Calculated properties

crystal & symmetry & system & functional & remark & result \\
\hline
ordered Nb$_3$Al$_{0.5}$Ga$_{0.5}$ & #200 & neutral Al vacancy, 32-atom host supercell & AM05 & - & electronic DOS in a window of about ±0.4 eV centered on the Fermi energy 1.296 states/eV per atom \\
Hf$_2$ZrAl & #25 & - & DFT-PBE & - & electronic DOS in a window of about ±0.4 eV centered on the Fermi energy 0.915 states/eV per atom \\
V$_2$H & #141 & - & DFT-PBEsol & - & electronic DOS in a window of about ±0.4 eV centered on the Fermi energy 0.680 states/eV per atom \\
Mn$_2$OS & #166 & neutral Mn vacancy, 28-atom host supercell & DFT (LDA) & not the ground state & electronic DOS in a window of about ±0.4 eV centered on the Fermi energy 0.522 states/eV per atom; spin polarisation in the vicinity of the Fermi level 4.97 %; net spin magnetic moment per cell 54.43 μB; largest single-site spin moment (m$_{max}$) 4.243 μB \\
TiNbCN & #160 & neutral interstitial N, 28-atom host supercell & DFT-PBEsol & - & electronic DOS in a window of about ±0.4 eV centered on the Fermi energy 0.324 states/eV per atom \\
PdNi$_2$ & #164 & neutral antisite Pd on the Ni sublattice, 27-atom host supercell & DFT-PBE & - & electronic DOS in a window of about ±0.4 eV centered on the Fermi energy 1.469 states/eV per atom; spin polarisation in the vicinity of the Fermi level -65.27 %; net spin magnetic moment per cell 15.21 μB; largest single-site spin moment (m$_{max}$) 0.784 μB \\
BaPd$_2$PAs & #123 & neutral antisite Pd on the P sublattice, 30-atom host supercell & DFT-PBE & doubtful & electronic DOS in a window of about ±0.4 eV centered on the Fermi energy 0.490 states/eV per atom \\
NbHf$_2$S$_2$Te$_4$ & #156 & - & PBE+D3(BJ) & - & electronic DOS in a window of about ±0.4 eV centered on the Fermi energy 0.458 states/eV per atom \\
HfWTi$_2$O$_8$ & #35 & neutral antisite Hf on the Ti sublattice (site 1 of 2), 24-atom host supercell & PBE+U & - & electronic DOS in a window of about ±0.4 eV centered on the Fermi energy 0.294 states/eV per atom; spin polarisation in the vicinity of the Fermi level 46.19 %; net spin magnetic moment per cell 2.01 μB; largest single-site spin moment (m$_{max}$) 0.728 μB \\
BaTaO$_3$ & #221 & neutral Ta vacancy, 35-atom host supercell & DFT-PBEsol & doubtful: the average over energy may be far from the value at the Fermi level itself, and can even change the other way & electronic DOS in a window of about ±0.4 eV centered on the Fermi energy 0.172 states/eV per atom \\
ordered Cd$_{0.2}$Mg$_{0.8}$Se$_{0.2}$Te$_{0.8}$ & #166 & neutral Te vacancy (next to 3 Cd and 3 Mg), 30-atom host supercell & DFT-PBEsol & - & electronic DOS in a window of about ±0.4 eV centered on the Fermi energy 0.141 states/eV per atom \\
BeGeAs2 & R3m & - & r2SCAN+D3(BJ) & - & electronic DOS in a window of about ±0.4 eV centered on the Fermi energy 0.041 states/eV per atom \\